{"formula": "low quartz (silicon(IV) oxide)", "case": "F interstitial defect adjacent to a Sn-on-Si substitution, charge 0, spin 1/2, about C1 symmetry, nucleus: F with 1 Sn at 2.02 Å and 1 O at 2.06 Å, part of the defect, 2.06 Å from the atom with the most spin", "xc": "r2SCAN on HSE06 geometries", "remark": "HSE06, which gave the structure, may spread the hole too far; in a test radical the isotropic part was over 25% off the all-electron value", "isotropic ¹⁹F hyperfine coupling a [MHz]": 346, "axial ¹⁹F hyperfine coupling b (A∥ = a + 2b) [MHz]": 527}